Calculated properties

| Compound | Space group | System | Functional | Remark | Result |
|---|---|---|---|---|---|
| bare W(110) | - | reaction C2H5O* + H2 → EtOH + H* at a full inhibitor layer of ethanol (bound by EtOH → C2H5O* + ½ H2; 6.7 per nm²), 1.48 nm² cell, gas at 10 Pa | transition-state theory on r²SCAN+rVV10 | this method missed its lab check on layers' densities and losses; a barrierless path may exist; the saddle may be that of another motion | log10 of the back-reaction rate constant in s⁻¹ at 250 °C 10.7; decadic logarithm of the reaction probability per incident molecule at 250 °C -6.4 |
| the reaction CH3C(C)CCH2* → CH3CC* + CH2C* on Ru(0001) | - | - | rev-vdW-DF2 | - | length of the breaking C-C bond at the TS 1.98 Å; ν_imag of the transition state (magnitude, slab frozen) 427 cm⁻¹; total net Bader charge of the adsorbed species in the TS geometry -0.91 e; zero-point vibrational energy correction to the forward reaction barrier -0.07 eV |
| missing O atom with 2 H atoms added, near the boundary of amorphous HfO2 on amorphous SiO2 | - | a-HfO2 side of interface 1, d = 0.3 Å | DFT-HSE06 | one site in one model; a lower structure may be missing; not checked against measurements | energy gained by binding 2 separate interstitial H atoms from 4.0 Å into a-SiO2 (positive if bound), EF at the middle of the a-HfO2 band gap 1.11 eV |
| interstitial H in a stack of monoclinic HfO2(010) between Mo(110) electrodes with 5.6 more O per nm² | - | m-HfO2, interface 2, distance to outer electrode plane 10.4 Å, defect density 9.4×10¹³/cm² | DFT-HSE06 | one site in one model; another charge is nearly as low | charge state of the defect when the electrode sets the Fermi level -1 e; defect-induced gain in Bader electrons of the electrode -0.38; d_min of the H atom (bond to Hf) 1.98 Å; Bader charge on H -0.53 e |
| H at a subsurface interstitial site of Si-terminated NiSi2(111) | - | adsorbate density 9.8 H nm⁻² (5/cell), lowest-energy position of the weakest-bound atom for depths from 2.58 to 5.16 Å, remaining adsorbates on the surface | rev-vdW-DF2 | - | maximum displacement of a substrate atom due to all H atoms in the supercell 0.34 Å; host-lattice strain energy per cell due to all H atoms 0.95 eV |
| amorphous In-Ga-O with In:Ga = 1:1 | - | O atom (bonded to 2 In and 1 Ga; 3.78 Å from the defect) at an O vacancy holding two H (charge 0; as two H on metals; the missing O was bonded to 2 In and 1 Ga; nearest metals Ga at 1.9 Å, In at 2.1 Å, In at 2.2 Å, Ga at 3.6 Å and In at 3.7 Å) | HSE06 on r²SCAN geometries | such values missed their lab check; a learned potential made the glass; the sign means little, as η is near 1 | ¹⁷O quadrupole coupling constant (C_Q) 2.56 MHz |
| Si | - | substitutional platinum (PtSi), charge -1, spin 1/2, about C1 symmetry, nucleus: Si with 4 Si at 2.35 to 2.36 Å, 3.73 Å from the atom with the most spin | r²SCAN on HSE06 geometries | not the lowest state that a search found; the ground state is unsure; the isotropic part lacks core polarization | Fermi-contact hyperfine coupling a for silicon-29 -34.4 MHz; anisotropic HF interaction constant b for ²⁹Si (defined by A∥ = a + 2b) -3.48 MHz |
| C | Fd-3m | N on C's site next to a vacancy of C, charge +1, atom: C with 1 N at 1.48 Å and 3 C at 1.53 to 1.55 Å, 1.5 Å from the defect | PBEsol ΔSCF on r²SCAN geometries | such values missed their lab check | change in carbon 1s binding energy from its perfect-crystal value 1.28 eV |
| (101) surface of α-cristobalite SiO2 with a single-silanol density of 4.9 nm⁻² | - | N atom (in C8H23HfN4; bonded to H, N and Hf; accepting an H bond from O) of the adsorbed product of the step O-Hf(NEtMe)3* + Me2NNH2 → O-Hf(NEtMe)2(NHNMe2)* + HNEtMe (earlier: Hf(NEtMe)4 binds at O-H and loses NEtMe as HNEtMe), adsorbate coverage of 0.61 per nm² | r²SCAN ΔSCF on r²SCAN+rVV10 geometries | not checked against measurements; the product may have lower forms | core-level N 1s binding-energy shift (relative to N bonded to 2 H and N in gaseous Me2NNH2) -1.84 eV; initial-state part of the N 1s shift (relative to N bonded to 2 H and N in gaseous Me2NNH2) 0.04 eV; final-state (screening) part of the N 1s shift (relative to N bonded to 2 H and N in gaseous Me2NNH2) -1.88 eV |
| one W atom on defect-free freestanding single-layer 1H-WSe2 | - | - | HSE06+rVV10 on r²SCAN+rVV10 geometries | the same calculation in r2SCAN+rVV10 missed its lab check | transition-state energy for penetration relative to the free atom -0.64 eV |
| zinc-blende GaSb | F-43m | B on Sb's site, charge -2 | DFT-PBEsol | the host's gap nearly or wholly closes in this functional | isotropic on-site force constant of B 11.3 eV/Å² |
| free-standing (100) slab of antipolar orthorhombic (Pbca) ZrO2 with 6 cation layers | - | hkl in the 10.1 × 5.3 × 5.1 Å cell setting, 2 HCl/27 Å² adsorbed on each face | HSE06 on r²SCAN+rVV10 geometries | not checked against measurements; sensitive to the arrangement of H; the k-mesh can miss a band edge | mean ionization potential (IP) of the top and bottom surfaces 8.67 eV; mean electron affinity of the two faces 4.08 eV; calculated band gap (counting any surface states) 4.60 eV |